When In for Si in plane 3 (site 2, with 4 Si as neighbours) at a contact of amorphous Ti0.50Si0.50 on Si, sample 9 is calculated with a tunnelling model on r2SCAN (VASP, relaxed, spin orbit: False), the common logarithm of the specific contact resistance ρ<sub>c</sub> in Ω·cm² is -8.90.
We ran a tunnelling model on HSE06 with spin–orbit coupling on S for Si in plane 2 (site 1, with 1 Ti and 4 Si as neighbours) at a contact of amorphous Ti0.50Si0.50 on Si, sample 11 and found that its common logarithm of the specific contact resistance ρ<sub>c</sub> in Ω·cm² is -9.16.
When the Sb-on-Si substitution with 5 Ti and 2 Si neighbours in the film of the a-Ti<sub>0.50</sub>Si<sub>0.50</sub>-on-Si contact (site 2, sample 4) is calculated with a tunnelling model on r2SCAN (VASP, relaxed, spin orbit: False), the common logarithm of the specific contact resistance ρ<sub>c</sub> in Ω·cm² is -9.38.
When a-Ti<sub>0.50</sub>(Si,Ge)0.50/Si<sub>0.5</sub>Ge<sub>0.5</sub> (contact sample 9, dopant: Al on Ge, plane 5, site 3, NN: 3 Ge, 1 Si) is calculated with a tunnelling model on r2SCAN (VASP, relaxed, k points: 4), the common logarithm of the specific contact resistance ρ<sub>c</sub> in Ω·cm² is -9.44.
When the Ga-on-Si substitution with 7 Ti and 1 Si neighbours in the film of the a-Ti<sub>0.50</sub>Si<sub>0.50</sub>-on-Si contact (site 7, sample 15) is calculated with a tunnelling model on HSE06 with spin–orbit coupling, the common logarithm of the specific contact resistance ρ<sub>c</sub> in Ω·cm² is -8.69.
We ran a tunnelling model on r2SCAN (VASP, relaxed) on the B-on-Si substitution with 7 Ti and 2 Si neighbours in the film of the a-Ti<sub>0.50</sub>Si<sub>0.50</sub>-on-Si contact (site 11, sample 7) and found that its common logarithm of the specific contact resistance ρ<sub>c</sub> in Ω·cm² is -8.85.
We ran a tunnelling model on r2SCAN (VASP, relaxed) on the As-for-Si substitution in layer 4 of wide a-Ti<sub>0.50</sub>(Si,Ge)0.50/Si<sub>0.5</sub>Ge<sub>0.5</sub> interface sample 3 (site 3, NN: 2 Ge + 2 Si) and found that its common logarithm of the specific contact resistance ρ<sub>c</sub> in Ω·cm² is -9.27.
When a-Ti<sub>0.33</sub>Si<sub>0.67</sub>/Si interface model 3 with P_Si in plane 3 (site 1, 4 Si in the first shell) is calculated with a tunnelling model on HSE06 with spin–orbit coupling, the common logarithm of the specific contact resistance ρ<sub>c</sub> in Ω·cm² is -9.45.
When a-Ti<sub>0.50</sub>(Si,Ge)0.50/Si<sub>0.5</sub>Ge<sub>0.5</sub> (contact sample 4, dopant: Sb on Ge, plane 4, site 3, NN: 1 Ge, 3 Si) is calculated with a tunnelling model on HSE06 (our DFT code, unrelaxed), the common logarithm of the specific contact resistance ρ<sub>c</sub> in Ω·cm² is -9.40.
We ran a tunnelling model on r2SCAN (VASP, relaxed) on As for Si in plane 3 (site 4, with 4 Si as neighbours) at a contact of amorphous Ti0.50Si0.50 on Si, sample 14 and found that its common logarithm of the specific contact resistance ρ<sub>c</sub> in Ω·cm² is -9.32.
When B for Si in plane 5 (site 1, with 1 Ge and 3 Si as neighbours) at a contact of amorphous Ti0.33(Si,Ge)0.67 on Si0.5Ge0.5, sample 4 is calculated with a tunnelling model on HSE06 (our DFT code, unrelaxed), the common logarithm of the specific contact resistance ρ<sub>c</sub> in Ω·cm² is -9.37.
When substitutional Ga on Si site 1 (1 Ge and 3 Si neighbors) in layer 4 of the a-Ti<sub>0.33</sub>(Si,Ge)0.67/Si<sub>0.5</sub>Ge<sub>0.5</sub> interface (sample 2) is calculated with a tunnelling model on r2SCAN (VASP, unrelaxed, k points: 4), the common logarithm of the specific contact resistance ρ<sub>c</sub> in Ω·cm² is -9.41.